First-principles data

orthorhombic TiNb2Co (Imm2) | optB88-vdW | net magnetization: 0.19 μB/atom
HfNb2S6 (P-31m) | PBEsol+DMFT | highest long-lived on-site d-electron moment in the paramagnetic (PM) phase: 0.212 μB | largest equal-time local magnetic moment of any d shell: 1.678 μB | quasiparticle mass enhancement 1/Z: 1.133
monoclinic VCo (P2_1/m) | HSE | average volume per atom: 11.3 Å3/atom
Sc2Hf3N4 (P-3m1) | optB88-vdW | average volume per atom: 12.8 Å3/atom
trigonal SrYAu2Zn2 (P-3m1) | GGA-PBEsol | incompressibility: 64 GPa
orthorhombic Zr2ZnIn (Pmmm) | HSE | ΔH_f: -0.32 eV/atom
CdAl4P4S (R3m) | HSE | computed direct gap E_g,dir: 3.240 eV
orthorhombic Hf2TiRu3Fe3Si3 (Imm2) | r²SCAN (remark: without LO-TO splitting) | top zone-centre optical mode: 359 cm-1
rhombohedral Ba3Sb2S4Te2 (R-3m) | HISS+SOC | computed direct gap E_g,dir: 0.862 eV
MoNiRu (P-6m2) | HSE | average volume per atom: 13.2 Å3/atom
Ca3Ag2Si (P4/mmm) | r²SCAN+SOC | density of electronic states g(E) within roughly 0.2 eV on either side of the Fermi level: 0.457 states/eV per atom
tetragonal Ag2ScBO4 (I-4) | LDA (remark: doubtful: it includes the strain energy of another functional's geometry) | ΔH_f: -2.05 eV/atom
MoNi4 (R-3m) | MACE-MPA-0 (machine-learned potential) (remark: without LO-TO splitting) | top zone-centre optical mode: 252 cm-1
rhombohedral Sr2AgAs (R-3m) | PET-OMat-S (machine-learned potential) | minimum optical phonon frequency ω_min at the Γ point (imaginary modes negative): 60.66 cm-1 | direction-averaged lattice contribution to the thermal conductivity at 300 K: 0.877 W/(m K) | κ_L (⊥ c, 300 K): 0.961 W/(m K) | c-axis phonon thermal conductivity κ_ph at T = 300 K: 0.709 W/(m K) | mean phonon thermal conductivity κ_ph at 300 K, excluding phonon-isotope scattering: 0.879 W/(m K)
NaTlSe2 (R-3m) | BEEF-vdW | minimum optical phonon frequency ω_min at the Γ point (imaginary modes negative): 43.73 cm-1
Zn2Cd2SeS3 (P1) | r²SCAN | electron band mass: 0.15 m₀